Computed values

## orthorhombic AgInS2 [Pmn21, no. 31]
r2SCAN+D4 results
ΔEf: -0.54 eV atom⁻¹

## tetragonal Al4Cu3Ni [P4/mmm, no. 123]
optB88-vdW results
DOS near EF (about ±0.4 eV): 0.254 states/eV per atom

## monoclinic S5Se5Sn4Ti [Cm, no. 8], nanosheet, 1-layer slab
r2SCAN+rVV10 results
remark: doubtful
EA: 5.72 eV

## monoclinic Mg3Se2Te(010) surface [Cc, no. 9], 13.0 Å slab
HSE results
calculated band gap: 3.39 eV

## Sn2S3Se [P-1], sheet, 2 layers
HSE06+D3 results
energy of cleavage: 0.21 J m-2

## tetragonal Mo5Si3 [I4/mcm, no. 140], Sb substitutional on Si (next to 8 Mo and 2 Si), 1 out of 18
HSE results
DOS near EF (about ±0.4 eV): 0.499 states/eV per atom

## trigonal Co2P2Y [P-3m1, no. 164], neutral missing Co atom, 30-atom host supercell, chemical potentials taken from the elemental phases
rMS-RPBEl results
remark: doubtful: it includes the strain energy of another functional's geometry
defect formation energy: 1.54 eV

## hexagonal B2Co3Sc [P6/mmm, no. 191], Hf substitutional on Sc, 1 out of 6
r²SCAN results
a: 4.866 Å
c-axis length: 2.935 Å
average distance from the dopant site to its 20 nearest neighbors: 2.835 Å
lattice volume change on a per-atom basis: -0.094 %

## trigonal Au2Bi3Cu4Sn3 [P3m1, no. 156], neutral interstitial B, 36-atom host supercell, chemical potentials taken from the elemental phases
LDA results
remark: doubtful: it includes the strain energy of another functional's geometry
defect formation energy: 2.22 eV

## orthorhombic MgPdSr [Pnma, no. 62]
HSE results
calculated band gap: 0.00 eV

## perovskite GeO3Zn [Pnma, no. 62], P substitutional on Zn, 1 out of 8
PBEsol+D3(BJ) results
remark: doubtful: it includes the strain energy of another functional's geometry
substitution energy: 2.99 eV

## tetragonal Mg2S4SeZn3(100) surface [I-4m2, no. 119], 7.8 Å slab
optPBE-vdW results
EA: 3.79 eV

## RuFeP4 [P2/m], (110) surface, 12.2 Å film
HISS results
EA: 4.85 eV

## tetragonal Al4NiRh5 [P4/mmm, no. 123]
r²SCAN results
DOS near EF (about ±0.2 eV): 0.338 states/eV per atom
spin polarization around the Fermi energy: -46.64 %
largest local spin magnetic moment μ_spin: 1.091 μ_B

## monoclinic CdS [Cm, no. 8], As substitutional on S (site 4 of 6), 1 out of 24
r²SCAN results
remark: doubtful: the moment doesn't fit the electron count, so bands are partly filled on this k-mesh
calculated max. energy gap near EF: 0.897 eV
calculated HOMO-LUMO gap: 0.000 eV
experiment: undoped CdS (P63mc): band gap 2.4 eV (295 K)

## trigonal C2NbTa [P-3m1, no. 164]
TPSS results
remark: doubtful
DOS near EF (about ±0.4 eV): 0.392 states/eV per atom

## rhombohedral AuBaMgZn [R3m, no. 160]
r2SCAN+SOC results
DOS near EF (about ±0.4 eV): 0.552 states/eV per atom

## triclinic CdMg2Te5Zn2 [P1, no. 1], Hg substitutional on Zn (site 1 of 2), 1 out of 6
HSE results
calculated max. energy gap near EF: 1.973 eV
calculated HOMO-LUMO gap: 1.973 eV

## tetragonal Al2AsInP2(100) surface [I-4m2, no. 119], 4.0 Å slab
HISS results
calculated smallest direct gap: 3.138 eV

## HfGeO4 [P-421m], (100) surface, 4.6 Å film
WC results
EA: 4.85 eV

## rhombohedral Cu3Si2(10-11) surface [R-3m, no. 166], 6.9 Å slab
r²SCAN results
E_vac − EF: 4.51 eV

## tetragonal MgSc4Y [P4/mmm, no. 123], Hf substitutional on Y, 1 out of 4
r2SCAN+SOC results
DOS near EF (about ±0.4 eV): 1.461 states/eV per atom

## 6H-perovskite Ba3LaO9Ru2, neutral missing Ru atom, simulation box of 30 atoms
PBEsol+DMFT results
largest screened d-shell local moment in the paramagnetic phase: 1.639 μ_B
largest instantaneous d-shell magnetic moment: 2.178 μ_B

## cubic Au [Im-3m, no. 229], Sn substitutional, 1 out of 54
HISS results
DOS near EF (about ±0.4 eV): 0.255 states/eV per atom

## rhombohedral Ba3MgSe8Y3 [R-3m, no. 166], Te substitutional on Se (6-fold site), 1 out of 16
r²SCAN results
DOS near EF (about ±0.4 eV): 0.216 states/eV per atom

## orthorhombic S6Se2Ta3W [Imm2, no. 44], Sb substitutional on Se, 1 out of 4
rVV10 results
DOS near EF (about ±0.4 eV): 0.516 states/eV per atom

## hexagonal CuGaZr(11-20) surface [P-6m2, no. 187], 10.4 Å slab
GGA-PBEsol results
surface energy: 2.10 J m-2

## PtGe2 [Fm-3m], (311) surface, 9.0 Å film
TM results
calculated band gap: 0.00 eV
experiment: bulk PtGe2 (Pnnm): band gap 0 eV (metallic, no gap)

## monoclinic Au5Hf [C2/m, no. 12], neutral missing Au atom (site 2 of 3), simulation box of 36 atoms
r²SCAN results
DOS near EF (about ±0.4 eV): 0.409 states/eV per atom

## triclinic CaF12Sb2 [P-1, no. 2], nanosheet, 1-layer slab
MS1 results
remark: doubtful: it includes the strain energy of another functional's geometry
ΔEf: -2.59 eV atom⁻¹

## Hf2TaNbO8 [Cmm2], (100) surface, 10.2 Å film
r²SCAN results
mean distance to the closest neighbouring atom: 1.985 Å
distance between the top and bottom atomic planes of the slab: 9.421 Å
minimum nearest-neighbour distance: 1.856 Å

## orthorhombic Ga4LaSc2(100) surface [Immm, no. 71], 8.1 Å slab
GGA-PBEsol results
E_vac − EF: 3.75 eV